Computed values

surface reaction Rh(C2H5)F5_ads → Rh(C2H4)F5_ads + H_ads on single-crystal Rh(111); RPBE//rev-vdW-DF2 (remark: this method puts whole depositions too far uphill); reaction energy (each species adsorbed separately) -0.18 eV
clean Si(001)-2×1, reaction Ga(C2H5)3(g) → Ga(C2H5)2* + C2H5* (dissociative adsorption; the two halves go to facing atoms of two dimer rows) at whichever two nearby dimer atoms give the lowest path (bare Si and bare Si), 2.36 nm² cell; HSE06-D3(BJ)//r²SCAN+rVV10 (remark: not checked against measurements; a state with two lone dangling bonds may have a lower, spin-polarized form); reaction energy (from the separated reactants to the product) -2.99 eV
the reaction Al(CH3)2* → Al(CH3)* + CH3* on Al/Ni-terminated NiAl(110); RPBE//rev-vdW-DF2 (remark: this method puts whole depositions too far uphill); reaction energy (each species adsorbed separately) 0.39 eV
the reaction Ru(C2H5)Cp(CO)2* + O* → Ru(C2H5)Cp(CO)* + CO2* on Ru(10-15); RPBE//rev-vdW-DF2 (remark: this method puts whole depositions too far uphill); reaction energy (each species adsorbed separately) -0.65 eV
amorphous phosphosilicate with a 1:8 phosphorus-to-silicon atom ratio (represented by Si32P4O74), reaction Si-O + H2 → Si-H + H-O of one molecule with one Si-O bond, lowest of all such bonds tested; r²SCAN on r²SCAN+rVV10 geometries (remark: the same calculation in r2SCAN+rVV10 missed its lab check on reaction energies; the glass is a bond-switching model); reaction energy (from the free gas and the empty glass, negative if favourable) 0.62 eV
(-111) surface of hydroxylated monoclinic HfO2, 2.3 bridging and 2.3 terminal OH/nm², etch step *Hf + *OH + HCl(g) → *Hf-Cl + H2O(g) (HCl turning OH into H2O), lateral cell area of 1.31 nm²; HSE06-D3(BJ)//r²SCAN+rVV10 (remark: not checked against measurements; other bonds change too); reaction energy (from the separated reactants to the separated products) 1.52 eV; reaction energy (from the separated reactants to the adsorbed products, before desorption) -1.43 eV
surface reaction BH2Br_ads → BHBr_ads + H_ads on single-crystal Mo(110); optB88-vdW//rev-vdW-DF2 (remark: not checked against measurements); reaction energy (each species adsorbed separately) 0.02 eV
HCO(ads) → CO(ads) + H(ads) on Al-terminated Al3Ta(110); rev-vdW-DF2 (remark: not checked against measurements); reaction energy (each species adsorbed separately) 0.34 eV
elementary step SiH3Cl* → SiH2Cl* + H* on NiSi(111) (Ni/Si termination, Si precoverage 2.6 nm⁻²), simulation cell of 1.16 nm² in the surface plane; rev-vdW-DF2 (remark: not checked against measurements); reaction energy (each species adsorbed separately) -0.72 eV
pristine W(110), reaction SiMe3(OMe) → SiMe3* + OMe* (SiMe3(OMe) = methoxytrimethylsilane), lateral cell area: 1.13 nm²; RPBE//r²SCAN+rVV10 (remark: not checked against measurements); reaction energy (from the separated reactants to the adsorbed products, with the surface annealed) -0.18 eV
amorphous MoO3 with 4.1 OH per nm² (a model of molybdenum's native oxide), reaction Ru(dmbd)(CO)3 → Ru(dmbd)(CO)2* + CO (Ru(dmbd)(CO)3 = tricarbonyl(2,3-dimethylbutadiene)ruthenium), 1.46 nm² cell; optB88-vdW//r²SCAN+rVV10 (remark: not checked against measurements; one patch of a glass that a learned potential made); reaction energy (from the separated reactants to the adsorbed products) -0.40 eV; reaction energy (from the separated reactants to the separated products) -0.16 eV; desorption energy of the gaseous product 0.25 eV
Si0.5Ge0.5(100)-(2×1), with one Cl on each dimer atom, etch step (*Si)2GeCl2 → the surface without it + GeCl2(g) (GeCl2 leaving; once the site has reacted with 1 Cl2), at a site where one Ge atom starts bonded to Cl at 2.14, Cl at 2.24, Si at 2.37, Si at 2.46 Å, 1.22 nm² cell; r²SCAN+rVV10 (remark: not checked against measurements; includes the strain of a crowded layer; one random arrangement of the alloy); reaction energy (to the adsorbed products, before desorption) 0.81 eV
amorphous Si3N4 with 4.3 NH2 and 4.3 NH per nm², reaction N-H* + SiMe2(C2H4CF3)(NMe2) → N-SiMe2(C2H4CF3)* + HNMe2 (SiMe2(C2H4CF3)(NMe2) = (dimethylamino)dimethyl(3,3,3-trifluoropropyl)silane), 1.16 nm² cell; r²SCAN+rVV10 (remark: not checked against measurements; its edge-sharing tetrahedra may be unusually reactive; one patch of a glass that a learned potential made; the slab has a lower form); reaction energy (from the separated reactants to the adsorbed products) -1.01 eV; reaction energy (from the separated reactants to the separated products) -0.58 eV; desorption energy of the gaseous product 0.44 eV
methylated a-SiO2 (SiOCH model) with 2.8 Si-CH3 and 1.4 OH per nm², reaction O-H* + SiH3Cl → O-SiH3* + HCl, lateral cell area: 1.45 nm²; rev-vdW-DF2//r²SCAN+rVV10 (remark: not checked against measurements; one patch of a glass that a learned potential made; the slab may have a lower form); reaction energy (from the separated reactants to the adsorbed products) -0.39 eV; reaction energy (from the separated reactants to the separated products) -0.16 eV; desorption energy of the gaseous product 0.23 eV
glassy CaMgSi2O6, reaction Mg-O + H2O → Mg-OH + H-O of one molecule with one Mg-O bond, lowest of all such bonds tested; r²SCAN on r²SCAN+rVV10 geometries (remark: the same calculation in r2SCAN+rVV10 missed its lab check on reaction energies; a learned potential made the glass; the search is unsure in glasses with a metal; the attacked bond doesn't fully break; includes a lasting rearrangement of the glass); reaction energy (from the free gas and the empty glass, negative if favourable) -0.96 eV
OH-terminated amorphous Al2O3 (7.2 OH nm⁻²), reaction O-H* + HfCp2Me2 → O-Hf(C5H5)Me2* + CpH (HfCp2Me2 = bis(cyclopentadienyl)dimethylhafnium), lateral cell area: 1.11 nm²; HSE06-D3(BJ)//r²SCAN+rVV10 (remark: not checked against measurements; one patch of a glass that a learned potential made; the slab has a lower form); reaction energy (from the separated reactants to the adsorbed products) -1.42 eV; reaction energy (from the separated reactants to the separated products) -0.60 eV; reaction energy (from the separated reactants to the separated products, with the surface annealed) -0.81 eV; desorption energy of the gaseous product 0.82 eV
the reaction SiCl2I2* → SiCl2I* + I* on Mo/Si-terminated tetragonal MoSi2(110); optB88-vdW//rev-vdW-DF2 (remark: not checked against measurements); reaction energy (each species adsorbed separately) -0.57 eV
surface reaction RhCl(PF3)2* + AlH2* ⟶ Rh(PF3)2* + AlH2Cl* on the Al/Rh-terminated RhAl(110) slab; RPBE//rev-vdW-DF2 (remark: this method puts whole depositions too far uphill); reaction energy (each species adsorbed separately) -1.66 eV
*SiH2N(C(CH3)(NCH3))(CH3) → *Me-amd + *SiH2 on NiSi2(111) (Si-term.), Me-amd: N,N'-dimethylacetamidinate; rev-vdW-DF2 (remark: not checked against measurements); reaction energy (each species adsorbed separately) 0.07 eV
CHCCHO(a) → HCO(a) + CHC(a) on the cobalt (0001) surface; optB88-vdW//rev-vdW-DF2 (remark: not checked against measurements); reaction energy (each species adsorbed separately) 0.35 eV
bare Ge(100) in the p(2×2) buckled-dimer reconstruction, reaction GeH4 → GeH3* + H*, lateral cell area: 1.28 nm²; optB88-vdW//r²SCAN+rVV10 (remark: not checked against measurements); reaction energy (from the separated reactants to the adsorbed products) -1.17 eV
pristine Pt(111), reaction [C4H9S]* + MoO2Cl2 → Cl* + [C4H9S]MoO2Cl at a full inhibitor layer of butanethiol (bound by BuSH → C4H9S* + ½ H2; 5.4 per nm²), less one molecule per cell,, lateral cell area: 1.67 nm²; r²SCAN+rVV10 (remark: not checked against measurements; the separated products may be too high); reaction energy (from the separated reactants to the separated products) 1.32 eV
*CHNH → *HCN + *H on the Hf/N-terminated HfN(100) facet; optB88-vdW//rev-vdW-DF2 (remark: not checked against measurements; the program warned about an electronic state); reaction energy (each species adsorbed separately) -0.03 eV
surface reaction H2_ads + Cl_ads → HCl_ads + H_ads on Ni(111); r²SCAN+rVV10//rev-vdW-DF2 (remark: not checked against measurements); reaction energy (each species adsorbed separately) 1.11 eV
NH2/H-terminated AlN(10-10), with one NH2 per surface Al and one H per surface N, reaction N-H* + N-AlCl2* → (N)2AlCl* + HCl (later ligand exchange; following N-H* + AlCl3 → N-AlCl2* + HCl; the grafted Al is bonded to one N and two NH2 of the surface), 0.93 nm² slab cell; r²SCAN+rVV10 (remark: not checked against measurements; may be largely strain; other bonds change too); reaction energy (to the separated products) 3.19 eV; reaction energy (to the adsorbed products, before desorption) 1.59 eV; desorption energy of the gaseous product 1.61 eV
reaction of an adsorbed bromine atom with Si2H6* to produce surface-bound SiH3SiH2 and HBr species on the Si-terminated C49-TiSi2(021) facet (unit cell with a < c < b); RPBE//rev-vdW-DF2 (remark: not checked against measurements); reaction energy (each species adsorbed separately) 0.51 eV
IrF6_ads + SiH3_ads → IrF5_ads + SiH3F_ads over IrSi(011) with Si termination (cell axes b < a < c); rev-vdW-DF2 (remark: this method puts whole depositions too far uphill); reaction energy (each species adsorbed separately) -1.00 eV
the reaction CH3C(O)CHC(CH2)O* → CH3C(O)CHCCH2* + O* on Si-terminated PtSi(011) (axes b < a < c); RPBE//rev-vdW-DF2 (remark: not checked against measurements; the surface itself rearranges); reaction energy (each species adsorbed separately) -0.22 eV
reaction CH3CH(CH3)NC(CH3)N* + O* → CH3C(CH3)NC(CH3)N* + OH* on the Cu(111) surface; r²SCAN+rVV10//rev-vdW-DF2 (remark: not checked against measurements); reaction energy (each species adsorbed separately) -0.06 eV
SiH3N(C(CH3)(NCH3))(CH3)* → Me-amd* + SiH3* on the Co/Si-terminated CoSi(100) surface, Me-amd: N,N'-dimethylacetamidinate; r²SCAN+rVV10//rev-vdW-DF2 (remark: not checked against measurements; the slab's lower magnetic state isn't used); reaction energy (each species adsorbed separately) -0.46 eV
dissociation of adsorbed NH3 into adsorbed NH2 and H on Mo/N-terminated β-Mo2N(001); rev-vdW-DF2 (remark: not checked against measurements; the program warned about an electronic state); reaction energy (each species adsorbed separately) -0.25 eV
CH3CH2CH3* dissociation to CH3CHCH3* + H* on the (110) face of the γ phase of TiAl, Al-terminated; r²SCAN+rVV10//rev-vdW-DF2 (remark: not checked against measurements; the slab's lower magnetic state isn't used); reaction energy (each species adsorbed separately) 0.22 eV